Calculated properties

* low-cristobalite SiO<sub>2</sub>(101) carrying 4.9 single silanol (≡Si–OH) sites per nm², etch step (*O)3SiF + HF(g) → (*O)2SiF2 + *OH (HF breaking the Si-O back bond; biaxially strained by +2%), 1.70 nm² cell: HSE06-D3(BJ)//r²SCAN+rVV10 with a CCSD(T) cluster correction (remark: not checked against measurements) E<sub>ads</sub> of the reactant (negative if bound) -0.70 eV, product energy minus the sum of the isolated reactant energies -0.02 eV
* Ge(111), with one H on each top Ge atom, etch step (*Ge)2GeI2 + I2(g) → (*Ge)GeI3 + *GeI (I2 breaking the Ge-Ge back bond; once the site has reacted with 1 HI), 1.25 nm² cell: RPBE//r²SCAN+rVV10 (remark: not checked against measurements) reactant adsorption energy before reaction (negative means binding) 0.00 eV
* amorphous HfF4, ligand transfer F* + CCl4 → Cl* + CFCl3, which hands Cl to a top Hf atom (originally bonded to 6 F), 1.39 nm² cell: r²SCAN+rVV10 (remark: not checked against measurements; one site of one small amorphous model) reactant adsorption energy before reaction (negative means binding) -0.49 eV, energy change of reaction, separated reactants to products after desorption -0.08 eV, reaction energy before product desorption, relative to the separated reactants -0.33 eV, desorption energy (E<sub>des</sub>) of the gas-phase product 0.25 eV
* LaF<sub>3</sub> (0001), ligand transfer F* + GaCl3 → Cl* + GaFCl2, which hands Cl to a top La atom (originally bonded to 9 F), 1.33 nm² cell: r²SCAN+rVV10 (remark: not checked against measurements) reactant adsorption energy before reaction (negative means binding) -1.76 eV, energy change of reaction, separated reactants to products after desorption 0.20 eV, reaction energy before product desorption, relative to the separated reactants -0.98 eV, desorption energy (E<sub>des</sub>) of the gas-phase product 1.18 eV
* bare amorphous Al2O3, etch step *AlF + HF(g) → *AlF-F + H (on 1 O) (HF splitting its H-F bond; once the site has reacted with 1 HF), at a site with one Al that starts bonded to F at 1.66, O at 1.71, O at 1.79 and O at 1.83 Å, 1.11 nm² cell: RPBE//r²SCAN+rVV10 (remark: not checked against measurements; one patch of a glass that a learned potential made) E<sub>ads</sub> of the reactant (negative if bound) -0.49 eV, product energy minus the sum of the isolated reactant energies -0.75 eV
* 6-fold site of α-AlF<sub>3</sub>(01-12), ligand transfer F* + SiHCl(CH3)2 → H* + SiFCl(CH3)2, which hands H to a top Al atom (originally bonded to 6 F), 1.92 nm² cell: RPBE//r²SCAN+rVV10 (remark: not checked against measurements) reactant adsorption energy before reaction (negative means binding) -0.05 eV, energy change of reaction, separated reactants to products after desorption 0.44 eV, reaction energy before product desorption, relative to the separated reactants 0.06 eV, desorption energy (E<sub>des</sub>) of the gas-phase product 0.38 eV
* fivefold site of GaF<sub>3</sub>(01-12), ligand transfer F* + Al(C2H5)3 → C2H5* + AlF(C2H5)2, which hands C2H5 to a top Ga atom (originally bonded to 5 F), 2.01 nm² cell: ωB97M-V//r²SCAN+rVV10 (remark: not checked against measurements) reactant adsorption energy before reaction (negative means binding) -2.77 eV, energy change of reaction, separated reactants to products after desorption -0.66 eV, reaction energy before product desorption, relative to the separated reactants -2.81 eV, desorption energy (E<sub>des</sub>) of the gas-phase product 2.14 eV, reaction energy with the surface in its lowest-energy configuration found, separated reactants to separated products -0.83 eV
* clean GaSb (110) facet, reaction H2S(g) → SH* + H* (dissociative adsorption; SH goes to the Ga atom and H to the Sb atom) at two bonded surface atoms (bare Ga and bare Sb), 1.58 nm² cell: HSE06-D3(BJ)//r²SCAN+rVV10 (remark: not checked against measurements) reactant adsorption energy (negative if bound) -0.89 eV, reaction energy with the separated reactants as the zero of energy, to the product -0.88 eV
* amorphous Si3N4 with 4.3 F and 4.3 NH per nm², etch step (*N)2SiF2 + H(g) → (*N)SiF2• + *NH (H• breaking the Si-N back bond, from the N side; once the site has reacted with 1 HF), at a site with one Si that starts bonded to F at 1.58, F at 1.58, N at 1.72 and N at 1.74 Å, whose 1.74 Å bond breaks, 1.16 nm² cell: HSE06-D3(BJ)//r²SCAN+rVV10 (remark: not checked against measurements; one patch of a glass that a learned potential made; one site of one small amorphous model; the surface is metastable, as it has a lower form) E<sub>ads</sub> of the reactant (negative if bound) -0.07 eV, E(product) − E(separated reactants) at the best site found -0.43 eV
* θ-TaN(0001) capped by a complete NH layer in place of the next N plane, reaction N-H* + Ta(NtBu)(NEtMe)3 → N-Ta(NtBu)(NEtMe)2* + HNEtMe (first ligand exchange), 0.89 nm² cell: RPBE//r²SCAN+rVV10 (remark: not checked against measurements; its electronic state is in doubt) reactant adsorption energy (negative if bound) 0.87 eV, energy change on going from the separated reactants to the separated products 1.89 eV, E<sub>rxn</sub> at the most stable site found (separated products vs. separated reactants) 0.91 eV, reaction energy ΔE, separated reactants → adsorbed products (before desorption) 3.34 eV
* clean InSb (110) facet, reaction Ga(CH3)3(g) → Ga(CH3)2* + CH3* (dissociative adsorption; Ga(CH3)2 goes to the Sb atom and CH3 to the In atom) at two bonded surface atoms (bare In and bare Sb), 1.80 nm² cell: rev-vdW-DF2//r²SCAN+rVV10 (remark: not checked against measurements) reactant adsorption energy (negative if bound) -0.51 eV, reaction energy with the separated reactants as the zero of energy, to the product -0.71 eV
* bare TiN(100), reaction Ta(NtBu)(NEt2)3 → Ta(NtBu)(NEt2)2* + NEt2* (dissociative adsorption), 1.16 nm² cell: r²SCAN+rVV10 (remark: not checked against measurements) reactant adsorption energy (negative if bound) -2.93 eV, reaction energy with the separated reactants as the zero of energy, to the product -2.27 eV, E(product, best site found) − E(separated reactants) -2.88 eV
* clean AlN (10-10) facet, reaction C3H8(g) → CH(CH3)2* + H* (dissociative adsorption; CH(CH3)2 goes to the Al atom and H to the N atom) at two bonded surface atoms (bare Al and bare N), 1.23 nm² cell: HSE06-D3(BJ)//r²SCAN+rVV10 (remark: not checked against measurements) reactant adsorption energy (negative if bound) -0.70 eV, reaction energy with the separated reactants as the zero of energy, to the product -1.76 eV
* dimerized Si(100)-(2×1) with one terminal Si-Cl bond per dimer atom, etch step (*Si)2(*SiCl)SiCl + CF3(g) → (*Si)(*SiCl)SiCl(CF3) + *Si• (CF3• breaking the Si-Si back bond), 1.18 nm² cell: RPBE//r²SCAN+rVV10 (remark: not checked against measurements) E<sub>ads</sub> of the reactant (negative if bound) 0.07 eV, product energy minus the sum of the isolated reactant energies 0.94 eV
* hydroxylated wurtzite ZnO(0001) surface with a bridging OH density of 5.6 nm⁻², reaction O-SnMe3* + H2O → O-SnMe2(OH)* + CH4 (co-reactant's ligand exchange; following O-H* + SnMe4 → O-SnMe3* + CH4; the grafted Sn is bonded to one O of the surface), 1.08 nm² cell: HSE06-D3(BJ)//r²SCAN+rVV10 (remark: not checked against measurements; the polar slab has an unscreened field) reactant adsorption energy (negative if bound) -1.25 eV, energy change on going from the separated reactants to the separated products -1.13 eV, E<sub>rxn</sub> at the most stable site found (separated products vs. separated reactants) -1.19 eV, reaction energy ΔE, separated reactants → adsorbed products (before desorption) -1.29 eV, E<sub>des</sub> of the gaseous product 0.16 eV
* GaAs (110) surface, otherwise clean, reaction PH3(g) + Cl* → PH2* + HCl(g) (exchange with a surface group; the molecule's H atom bonds to the surface group's Cl atom, and the rest of the molecule stays on the surface) at a surface Ga atom, a neighbouring As bears H, 1.35 nm² cell: rev-vdW-DF2//r²SCAN+rVV10 (remark: not checked against measurements) reactant adsorption energy (negative if bound) -0.86 eV, energy change on going from the separated reactants to the separated products 0.95 eV, reaction energy ΔE, separated reactants → adsorbed products (before desorption) 0.60 eV, E<sub>des</sub> of the gaseous product 0.36 eV